rutile phase of SnO2, stress-free, space group P42/mnm, the ideal rutile cell's axes a ≤ b
functional: PBEsol on r2SCAN+rVV10 geometries
remark: not checked against measurements
average Born effective charge of Sn along the a axis: 4.13 e
mean Born effective charge Z*bb of Sn: 4.13 e
mean Born effective charge Z*cc of Sn: 4.54 e
average Born effective charge of O along the a axis: -2.07 e
mean Born effective charge Z*bb of O: -2.07 e
mean Born effective charge Z*cc of O: -2.27 e

anatase TiO2 with 7 Sn for Ti in 8 formula units, one quasi-random cell, stress-free, space group P-42m, the ideal anatase cell's axes a ≤ b
functional: PBEsol on r2SCAN+rVV10 geometries
remark: not checked against measurements
average Born effective charge of Sn along the a axis: 4.24 e
mean Born effective charge Z*bb of Sn: 4.24 e
mean Born effective charge Z*cc of Sn: 4.24 e
average Born effective charge of Ti along the a axis: 5.30 e
mean Born effective charge Z*bb of Ti: 5.30 e
mean Born effective charge Z*cc of Ti: 4.65 e